Calculated properties

| Compound | System | Functional | Remark | Result |
|---|---|---|---|---|
| unsupported 6-cation-layer (001) slab cleaved from ferroelectric o-HfO$_2$ (Pca21) | polar axis c, with 2 H2O taken up on each face and 1 × (H⁺ taken off on the positive face and H⁺ added on the negative face) per 26 Å² cell | r²SCAN+rVV10 | not checked against measurements; rough, as the bare film leaves this phase | E$_{ads}$(H$_2$O) per cell vs. the bare slab (negative = favourable) -6.779 eV |
| unsupported 6-cation-layer (011) slab cleaved from ferroelectric o-ZrO$_2$ (Pca21) | polar axis c, with 1 × (OH⁻ added on the positive face and H⁺ added on the negative face) per 38 Å² cell | HSE06 on r²SCAN+rVV10 geometries | not checked against measurements; rough, as the bare film leaves this phase | formation energy per pair of surface charges from the clean film and H$_2$O (negative when energetically favoured) -0.355 eV |